Simulation summary

[r²SCAN+rVV10] pyrite-type N2Si, Bi dopant on a Si site, substituted fraction x = 1/16: net spin moment of the cell = 1 μB, largest spin moment on one atom = 0.149 μB